Calculated properties

| Compound | System | Theory | Remark | Result |
|---|---|---|---|---|
| a-InGaZnO4 (cooling rate 270 K/ps) | O atom (of a hydroxyl; neighbours In at 2.15 Å (which has 5 O), Zn at 2.30 Å (5 O), In at 2.42 Å (5 O); H at 0.974 Å; 0.97 Å from the defect) at interstitial H (charge +1; as a hydroxyl; nearest metals Zn at 2.6 Å, In at 2.6 Å, In at 2.7 Å, Zn at 2.9 Å and Ga at 3.2 Å), broadening width 1 eV, energies corrected to reproduce the experimental peak in ZnO | r2SCAN with a full core hole | such values missed their lab check; a learned potential made the glass; includes a lasting rearrangement of the glass | E_onset (O K-edge, σ = 0.25 Mb) 532.87 eV; O K-edge XAS centroid (528–548 eV) 539.08 eV; photon energy hν of the single maximum in the O K-edge photoabsorption cross-section 536.5 eV |
| a-InGaZnO (In:Ga:Zn = 2:1:1) | O atom (neighbours Ga at 1.91 Å (which has 4 O), Zn at 1.96 Å (4 O), In at 2.24 Å (6 O), In at 2.33 Å (6 O); 2.3 Å from the defect) at an O vacancy (charge +2; the missing O was bonded to 1 In and 2 Ga; nearest metals In at 2.0 Å, Ga at 2.6 Å, Ga at 2.7 Å, Zn at 3.1 Å and Zn at 3.3 Å), broadening width 1 eV, energies corrected to reproduce the experimental peak in ZnO | LAK with a full core hole on r2SCAN geometries | such values missed their lab check; a learned potential made the glass | E_onset (O K-edge, σ = 0.25 Mb) 531.51 eV; O K-edge XAS centroid (528–548 eV) 538.59 eV; 1st peak energy in O K-XANES (of 4 peaks) 532.8 eV; energy of the 2nd of 4 peaks in the O K-edge XANES 538.8 eV; oxygen K-edge NEXAFS peak position (3rd peak out of 4) 541.3 eV; E_peak (O K-edge XAS, peak 4 of 4) 545.8 eV |
| amorphous In-Ga-Zn oxide (In:Ga:Zn = 1:3:2) | mean spectrum of 8 random O atoms, defect-free, quenched sample 7, 1 eV broadening, energy scale calibrated to ZnO's measured peak | r2SCAN with a full core hole | such values missed their lab check; a learned potential made the glass | E_onset (O K-edge, σ = 0.25 Mb) 532.57 eV; O K-edge XAS centroid (528–548 eV) 538.76 eV; 1st peak energy in O K-XANES (of 2 peaks) 534.8 eV; energy of the 2nd of 2 peaks in the O K-edge XANES 537.7 eV |
| amorphous indium gallium oxide with an atomic In:Ga ratio of 1:1 | O atom (neighbours Ga at 1.83 Å (which has 4 O), In at 2.08 Å (5 O), In at 2.22 Å (6 O)), quenched structure 5, no defects, broadening of 1 eV, energy axis shifted so the ZnO peak matches experiment | r2SCAN with a full core hole | such values missed their lab check; a learned potential made the glass | E_onset (O K-edge, σ = 0.25 Mb) 531.73 eV; O K-edge XAS centroid (528–548 eV) 538.51 eV; 1st peak energy in O K-XANES (of 4 peaks) 533.1 eV; energy of the 2nd of 4 peaks in the O K-edge XANES 536.5 eV; oxygen K-edge NEXAFS peak position (3rd peak out of 4) 539.3 eV; E_peak (O K-edge XAS, peak 4 of 4) 543.0 eV |
| amorphous indium zinc oxide with an atomic In:Zn ratio of 1:2 | O atom (neighbours Zn at 1.99 Å (which has 4 O), Zn at 2.01 Å (4 O), Zn at 2.05 Å (4 O), In at 2.17 Å (5 O); 2.59 Å from the defect) at an O vacancy (charge +2; the missing O was bonded to 1 In and 3 Zn; nearest metals Zn at 1.9 Å, Zn at 2.3 Å, In at 2.3 Å, Zn at 2.6 Å and Zn at 2.9 Å), broadening width 1 eV, energies corrected to reproduce the experimental peak in ZnO | r2SCAN with half a core hole | such values missed their lab check; a learned potential made the glass | E_onset (O K-edge, σ = 0.25 Mb) 531.85 eV; O K-edge XAS centroid (528–548 eV) 538.30 eV; 1st peak energy in O K-XANES (of 2 peaks) 536.0 eV; energy of the 2nd of 2 peaks in the O K-edge XANES 545.0 eV |
| a-In2O3 | O atom (neighbours In at 2.06 Å (which has 5 O), In at 2.07 Å (5 O), In at 2.07 Å (6 O); 2.51 Å from the defect) at an O vacancy (charge 0; the missing O was bonded to 4 In; nearest metals In at 1.9 Å, In at 2.0 Å, In at 2.4 Å, In at 2.5 Å and In at 3.6 Å), broadening width 1 eV, energies corrected to reproduce the experimental peak in ZnO | r2SCAN with half a core hole | such values missed their lab check; a learned potential made the glass; it may ionize in a larger cell | E_onset (O K-edge, σ = 0.25 Mb) 531.10 eV; O K-edge XAS centroid (528–548 eV) 538.38 eV; 1st peak energy in O K-XANES (of 2 peaks) 532.7 eV; energy of the 2nd of 2 peaks in the O K-edge XANES 539.7 eV |
| amorphous indium zinc oxide with an atomic In:Zn ratio of 1:3 | O atom (of a hydroxyl; neighbours Zn at 1.91 Å (which has 4 O), In at 2.16 Å (5 O), In at 2.17 Å (6 O); H at 1.073 Å; 1.07 Å from the defect) at interstitial H (charge +1; as a hydroxyl; nearest metals Zn at 2.4 Å, Zn at 2.5 Å, In at 2.6 Å, In at 2.7 Å and In at 2.7 Å), broadening width 1 eV, energies corrected to reproduce the experimental peak in ZnO | r2SCAN with a full core hole | such values missed their lab check; a learned potential made the glass | E_onset (O K-edge, σ = 0.25 Mb) 533.08 eV; O K-edge XAS centroid (528–548 eV) 539.88 eV; 1st peak energy in O K-XANES (of 2 peaks) 535.4 eV; energy of the 2nd of 2 peaks in the O K-edge XANES 540.8 eV |
| amorphous gallium zinc oxide with an atomic Ga:Zn ratio of 1:1 | O atom (neighbours Ga at 1.83 Å (which has 4 O), Ga at 1.86 Å (4 O), Zn at 2.03 Å (4 O)), quenched structure 6, no defects, broadening of 1 eV, energy axis shifted so the ZnO peak matches experiment | r2SCAN with a full core hole | such values missed their lab check; a learned potential made the glass | E_onset (O K-edge, σ = 0.25 Mb) 532.38 eV; O K-edge XAS centroid (528–548 eV) 538.83 eV; 1st peak energy in O K-XANES (of 4 peaks) 533.8 eV; energy of the 2nd of 4 peaks in the O K-edge XANES 536.2 eV; oxygen K-edge NEXAFS peak position (3rd peak out of 4) 538.9 eV; E_peak (O K-edge XAS, peak 4 of 4) 547.4 eV |